First-principles data

NbMoS4 (Pm); r2SCAN+rVV10; energy above the convex hull 13 meV atom⁻¹; E<sub>coh</sub> per atom 5.28 eV/atom; ρ 4.70 g/cm^3
tetragonal perovskite barium metaplumbate; r2SCAN meta-GGA; ab-plane hole mass 1.3 m_0; hole effective mass along the c axis 0.45 m_0
In<sub>5</sub>Pd<sub>6</sub>Ti (#65); r2SCAN meta-GGA; ρλ along the worst axis 28.3 ×10⁻¹⁶ Ω m²
C<sub>8</sub>H<sub>6</sub>N<sub>2</sub>O<sub>5</sub>W (#2); HSE06 hybrid DFT; calculated smallest direct gap 3.61 eV; calculated energy gap including spin-orbit interaction 3.52 eV; calculated min. direct gap (incl. SOC) 3.52 eV
PS<sub>3</sub>Te (#14); r2SCAN+rVV10; out-of-plane hole effective mass (⊥ ab) 0.74 m_0; hole effective mass along b 6.9 m_0; m*<sub>h</sub>,a 11 m_0
Ge<sub>3</sub>MnRh<sub>4</sub>Sr<sub>2</sub> (#115); r2SCAN meta-GGA; compression modulus 115 GPa
Pd8Ga2Se (C2/m); r2SCAN meta-GGA (remark: metallic, and in good metals electrons carry most of the heat); Pugh ratio (K/G) 4.91; longitudinal sound velocity 4.24 km s⁻¹; sound velocity v<sub>T</sub> (shear mode) 1.70 km s⁻¹; average sound velocity 1.92 km s⁻¹; Debye temperature 230 K; minimum lattice contribution to the thermal conductivity 0.69 W/mK
hexagonal SnCuTb<sub>3</sub>Se<sub>7</sub> (P6<sub>3</sub>); HSE06 hybrid DFT (remark: 4f levels left out); calculated smallest direct gap 1.93 eV; calculated energy gap including spin-orbit interaction 1.86 eV; calculated min. direct gap (incl. SOC) 1.86 eV